Task: estimate the r2SCAN result for a Ga atom (bonded to 4 O; to 6 O without the defect; 2.38 Å from the defect) at an O vacancy (charge +2; the missing O was bonded to 2 In and 1 Ga; nearest metals Ga at 2.4 Å, In at 2.5 Å, In at 2.5 Å, Ga at 3.0 Å and Zn at 3.1 Å) in InGaZnO4 with an amorphous structure (remark: such values missed their lab check; a learned potential made the glass).
Answer: C_Q(⁷¹Ga) -21.1 MHz and η (EFG) 0.48